DFT results

| Formula | Symmetry | System | Method | Plasma energy of the free electrons [eV] |
|---|---|---|---|---|
| tetragonal Al4 Fe1 Sc2 Si2 | I4/mmm | - | r²SCAN, from the optical spectrum | 2.60 |
| ZrTiCo | Pnma | - | r²SCAN, from the optical spectrum | 2.91 |
| cubic Al7 Mg1 | Fm-3m | - | r²SCAN, from the optical spectrum | 10.03 |
| sudburyite (PdSb) | P63/mmc | - | r²SCAN, from the optical spectrum | 6.85 |
| orthorhombic N6 Sc1 Ti4 | Cmcm | wavelength: 5000, thickness: 10 | r²SCAN, from the optical spectrum | 2.55 |
| Pt5Ag7 | P-3m1 | - | r²SCAN+D4, from the optical spectrum | 6.73 |
| orthorhombic Hg5 Nd2 | Ibam | - | r²SCAN, from the optical spectrum | 3.02 |
| tetragonal O2 Pr2 Sb1 | I4/mmm | wavelength: 555, thickness: 200 | PBEsol, from the optical spectrum | 4.13 |
| Sc2CoIn | P4/mmm | wavelength: 633, thickness: 10 | PBEsol, from the optical spectrum | 4.14 |
| Ca3GeN | Pm-3m | - | r²SCAN, from the optical spectrum | 2.92 |
| cubic Ge1 Pt1 Sr1 | P213 | - | r²SCAN, from the optical spectrum | 2.73 |
| tetragonal Ir5 Sn7 | I4mm | - | r²SCAN, from the optical spectrum | 2.67 |
| hexagonal Cu1 Ge1 Sc1 | P-62m | - | r²SCAN, from the optical spectrum | 1.83 |
| tetragonal Cu3 Ti2 | P4/nmm | - | r²SCAN+rVV10, from the optical spectrum | 3.04 |
| cubic Cu1 S8 Zr4 | F-43m | - | r²SCAN, from the optical spectrum | 2.38 |
| orthorhombic Co3 Ga8 Y3 | Immm | - | r²SCAN, from the optical spectrum | 2.53 |